{"compound": "Mn11GaGe11BO36", "space_group": "P1", "method": "HSE06 hybrid DFT", "ΔHf [eV/atom]": -1.86}
{"compound": "AgZnTe2", "space_group": "I-42d", "method": "r2SCAN meta-GGA", "bulk modulus B0 [GPa]": 47}
{"compound": "Ti2TaRe5N12", "space_group": "Amm2", "method": "r2SCAN meta-GGA", "bulk modulus B0 [GPa]": 239}
{"compound": "Mn2Ni4GaSn (1 1 2) surface", "space_group": "P4/mmm", "method": "r2SCAN meta-GGA", "work function φ [eV]": 4.58}
{"compound": "(HBr)(HI)", "space_group": "Pmn21", "method": "r²SCAN+rVV10", "cell volume per atom [Å^3/atom]": 24.9}
{"compound": "V3Ru", "space_group": "Fm-3m", "system": "(111) surface", "method": "r2SCAN meta-GGA", "surface energy σ [J m-2]": 3.30}
{"compound": "CsSc12Ga6Te12", "space_group": "P-62m", "method": "r²SCAN+rVV10", "ΔHf [eV/atom]": -1.18}
{"compound": "Li2Mg3Hg3SiS9 (3 1 -1) surface", "space_group": "Cm", "method": "r2SCAN meta-GGA", "surface energy σ [J m-2]": 0.47}
{"compound": "MgRu16Zn2Si", "space_group": "C2/m", "method": "r2SCAN meta-GGA", "magnetic moment [μB/atom]": 0.00}
{"compound": "TaB", "space_group": "Cmcm", "method": "r2SCAN meta-GGA", "magnetic moment [μB/atom]": 0.00}
{"compound": "CdZn3In4Ge4N12", "space_group": "P1", "method": "r2SCAN meta-GGA", "ΔHf [eV/atom]": -0.17}
{"compound": "Ba3Pd2O4Br2", "space_group": "I4/mmm", "method": "r²SCAN+rVV10", "ρ [g/cm³]": 6.55, "energy relative to competing phases [meV per atom]": 38, "energy of cohesion [eV/atom]": 4.75, "total density of states (TDOS) at EF [per eV per atom]": 0.18}
{"compound": "KNaAl2Si2Te2Se6", "space_group": "P1", "method": "derived from HSE06, and from the study of doping limits (r²SCAN+rVV10, against HSE06's band edges)", "separation of the n-type and p-type Fermi-level pinning energies [eV]": 0.51}
{"compound": "Ti4Ta7WRe3Al", "space_group": "Fm-3m", "system": "(100) surface", "method": "DFT (PBEsol)", "surface energy σ [J m-2]": 2.60}
{"compound": "Mg5CdS6", "space_group": "C2/m", "system": "P-for-S substitution (P_S)", "method": "the study of a defect (r²SCAN, against HSE06's band edges, with one trapped carrier's self-interaction removed)", "defect formation energy at mid-gap under the most favorable growth conditions [eV]": 1.45}
{"compound": "LiCuHgHfO4", "space_group": "P2/c", "method": "r2SCAN meta-GGA", "G-modulus [GPa]": 29, "Young modulus [GPa]": 77}
{"compound": "CaYGaGeO6 (1 1 -1) surface", "space_group": "P21", "method": "r²SCAN+rVV10", "surface energy σ [J m-2]": 1.68}
{"compound": "Tl2HgCdInTa3O14", "space_group": "P-1", "method": "r²SCAN+rVV10", "G-modulus [GPa]": 74, "Young modulus [GPa]": 194}
{"compound": "V9Hg2B16", "space_group": "P-3m1", "method": "r2SCAN meta-GGA", "ΔHf [eV/atom]": -0.68}
{"compound": "ordered Ta0.75Nb0.25Re (1 0 3) surface", "space_group": "I4/mmm", "method": "r2SCAN meta-GGA", "work function φ [eV]": 3.96}
{"compound": "Ac2CoO4", "space_group": "I4/mmm", "method": "r2SCAN meta-GGA", "magnetic moment [μB/atom]": 0.00}
{"compound": "Cr3Te2Se2", "space_group": "C2/m", "method": "r2SCAN meta-GGA", "ρ [g/cm³]": 5.91, "energy relative to competing phases [meV per atom]": 3, "energy of cohesion [eV/atom]": 3.50, "total density of states (TDOS) at EF [per eV per atom]": 0.29}
{"compound": "Ta2WB2", "space_group": "P4/mbm", "system": "dilute Cu solute", "method": "r2SCAN meta-GGA", "solution energy of Cu [eV]": 0.83, "solution energy of Cu at the solubility limit [eV]": 0.83, "change in supercell volume due to one Cu atom [Å^3]": 7.1, "ΔH_sol(saturation) − ΔH_sol(elemental reference) [eV]": 0.00}
{"compound": "CoAlGe", "space_group": "Pnma", "method": "r2SCAN meta-GGA", "G-modulus [GPa]": 76, "Young modulus [GPa]": 193}